DFT results

Calculations on rhombohedral InAlPAs (R3m, no. 160) ((0001) in-plane biaxial strain of -1.5%, no out-of-plane cell relaxation) with SevenNet-l3i5 (machine-learned potential) (remark: without LO-TO splitting) yield a highest Γ-point phonon frequency of 379 cm^-1.
With SevenNet-0 (machine-learned potential), we obtain for rhombohedral Ru₂CoNiGe₄ (ruthenium cobalt nickel germanide) (R-3m, no. 166) (remark: doubtful: it relaxed to a cell whose proportions differ from the given one's by over 8%; without LO-TO splitting) a highest Γ-point phonon frequency of 184 cm^-1.
With PET-OMAD-S (machine-learned potential), we obtain for monoclinic InGa₄BN₆ (Cm, no. 8) (remark: without LO-TO splitting) a highest Γ-point phonon frequency of 940 cm^-1.
Calculations on orthorhombic indium(II) telluride (Pnnm, no. 58) with PBEsol (remark: without LO-TO splitting) yield a highest Γ-point phonon frequency of 163 cm^-1.